compound & symmetry & case & functional & calculated bandgap [eV] \\
\hline
LuPt2Al2 & P4/nmm, #129 & -1% axial strain in the [110] direction & SG4 & 0.00 \\
Cr2TiW2N5 & P-6m2, #187 & ordered P-6m2 structure with 0% unlike-atom pairs & DFT (PBEsol) & 0.00 \\
LuNiIn2 & Cmcm, #63 & - & HLE17 & 0.00 \\
Mn4GaAl3 & Pmmm & spins alternating (010) planes & DFT (PBEsol) & 0.00 \\
Rb2SBr4 & I4/mmm, #139 & - & GW (G0W0@r²SCAN) & 4.36 \\
Cs4Mg2Cd2Sb3As & Fmm2 & - & PBE0-1/3 & 1.94 \\
VIr4Si5 & P3m1 & - & hybrid DFT (HSE06) & 0.00 \\
Ca2H3Br & P-3m1, #164 & -0.8% axial strain in the [0001] direction & TASK & 3.16 \\
Zn5S2SeTe2 & C2/m & - & hybrid DFT (HSE06) & 0.00 \\
ordered TaAs0.5P0.5 & Imm2, #44 & ordered Imm2 structure with 17% unlike-atom pairs & DFT (LDA) & 0.00 \\
AgCuHgGeSe4 & Ama2, #40 & +2.4% [100] uniaxial strain, lateral dimensions fixed & hybrid DFT (HSE06) & 0.00 \\
Mn2Ni4PtPd & Pmmm, #47 & - & PBEsol+DMFT & 0.00 \\
RhNiTi2Al4 & Imm2 & - & hybrid DFT (HSE06) & 0.00 \\
SrPbSn2O6 & I-42m, #121 & - & hybrid DFT (HSE06) & 2.97 \\
Ti4CoAg8Al3 & P4/mmm, #123 & at a pressure of 8 GPa & hybrid DFT (HSE06) & 0.00 \\
LiMnC2O6 & R-3 & - & DFT (r2SCAN) & 0.00 \\